DFT results

GdRu3B2 in P6/mmm by DFT-r2SCAN → largest atomic moment 7.12 μB, magnetisation 0.96 T, size of the spin polarisation at Fermi level 18 %, lead of parallel spins over the best other order 35 meV per magnetic atom
Cu5FeAlRh5O13 in P3m1 by r2SCAN+U → shear modulus 51 GPa, Young's modulus 141 GPa
Ti7Mn8In in Pm-3m by DFT-r2SCAN → volume 15.1 Å³/atom
Na3FeF6 in P21/c by DFT-r2SCAN → shear modulus 27 GPa, Young's modulus 69 GPa
orthorhombic Zn₄SnO₅ in Pmn2₁, orthorhombic by r2SCAN+rVV10 → density 5.77 g/cm³, energy above competing phases 39 meV/atom, cohesive energy 4.03 eV/atom
tetragonal Mn₄Zn₅Ga in P4/m, tetragonal by DFT-r2SCAN → largest atomic moment 3.67 μB, magnetisation 0.00 T, size of the spin polarisation at Fermi level 0.00 %, lead of parallel spins over the best other order -5.1 meV per magnetic atom
VOF in P-1 by r2SCAN+U → energy above competing phases 53 meV/atom
orthorhombic CuCr₄VS₈ in Pmma, orthorhombic by DFT-HSE06 → calculated least direct gap 0.66 eV
monoclinic calcium nitride in C2/m, monoclinic by DFT-r2SCAN → density 2.48 g/cm³, cohesive energy 4.00 eV/atom, states at Fermi level 0.046 per eV per atom; vs lab value: Ca3N2 (cubic, Ia-3): density = 2.63 g/cm³ (X-ray)
CuAl2-type dimanganese boride by DFT-r2SCAN → growth of the moments for 1% more volume 1.71 %
monoclinic Zn₂InCrS₅ in P2₁/c, monoclinic by r2SCAN+rVV10 → energy of formation -0.91 eV/atom
rhombohedral Sc₃B₄C(011̄5) slab in R3̄m, rhombohedral by DFT-r2SCAN → work function 3.11 eV
rhombohedral ZrNb₂Fe₄Co in R3m, rhombohedral, compare: mixture by DFT-PBEsol → volume in PBEsol 13.24 Å³ per atom, formation energy in PBEsol -0.178 eV per atom, largest moment on an atom in PBEsol 1.33 μB
Co2Ru5 in Cm by DFT-r2SCAN → largest atomic moment 2.02 μB, size of the spin polarisation at Fermi level 20 %
Ba2SbI in R-3m, (0001) surface by DFT-r2SCAN (remark: may be polar) → surface energy 0.58 J/m2
orthorhombic gallium in Cmcm, orthorhombic by DFT-r2SCAN → energy of formation 0.01 eV/atom